Calculated properties

Task: estimate the PW91 result for Ti2InN MAX phase (at 12 GPa).
Answer: electronic density of states near the Fermi level (within about 0.2 eV) 0.463 states/eV per atom

Task: estimate the MACE-MPA-0 (machine-learned potential) result for rhombohedral BiRuO3 (space group R3c) (+3% biaxial strain in the (0001) plane).
Answer: volume 13.0 A^3/atom

Task: estimate the PBEsol result for monoclinic VNbO5 (space group Pm) (+0.8% biaxial strain in the (001) plane).
Answer: largest Nb–ligand distance in the first coordination shell 2.103 Å and relative change in the (001) interplanar spacing -0.159 %

Q: What does r2SCAN give for tetragonal Co3Cu3Cd2N2 (space group P-4m2) (+2.4% biaxial strain in the (001) plane, other dimensions held)?
A: The electronic density of states near the Fermi level (within about 0.2 eV) is 0.395 states/eV per atom, the degree of spin polarisation around EF is -49.64 % and the largest atomic spin magnetic moment is 1.286 μ_B.